Calculated properties

At the HSE06 level, an O vacancy holding one H in amorphous In-Sb oxide (In:Sb = 5:1) (6 sampled sites that can trap electrons, Fermi level at the conduction band minimum) (remark: a learned potential made the glass; not checked against measurements) shows a share of sites whose stable charge is +1 of 100 %.

At the HSE06 (relaxed in HSE06) level, an O vacancy holding one H in amorphous In-Ga-Sn oxide (In:Ga:Sn = 1:1:1) (6 sampled sites that can trap electrons, Fermi level at the conduction band minimum) (remark: a learned potential made the glass; not checked against measurements) shows a share of sites whose stable charge is +1 of 100 %.

At the DD-PBE0 level, an O vacancy capturing one H in amorphous In-Ga-O (In:Ga = 2:1) (electron chemical potential at the CBM, 18 sampled sites that can bind excess electrons) (remark: a learned potential made the glass; not checked against measurements) shows a share of sites whose stable charge is +1 of 100 %.